Calculations on Hg3 S3 Te1 Zn1 [Pmn2₁] with PET-OMat-S+D3(BJ) (machine-learned potential) yield a Voigt–Reuss–Hill shear modulus of 15.90 GPa, a polycrystalline Young's modulus (Hill) of 43.40 GPa, a ν_VRH of 0.365, an aggregate compressional wave velocity VP of 3.254 km s⁻¹, a shear sound speed (polycrystalline) of 1.502 km s⁻¹ and a Debye temperature from elastic constants of 169.5 K.

With SevenNet-0 (machine-learned potential), we obtain for Cu2 La1 Y1 [Amm2] (remark: without LO-TO splitting) a maximum zone-center phonon frequency (no LO-TO splitting) of 122 cm-1.

With PET-OMAD-S (machine-learned potential), we obtain for Ag1 Ga1 Hg2 Se4 [I4̄2m] a Voigt–Reuss–Hill shear modulus of 16.22 GPa, a polycrystalline Young's modulus (Hill) of 44.19 GPa, a c11 of 66.93 GPa, a c12 of 48.29 GPa, a c13 of 46.86 GPa and a c33 of 63.44 GPa.

Calculations on Mn2IrGe [P4/mmm] with DFT-PBEsol yield an enthalpy of formation of -0.16 eV atom⁻¹.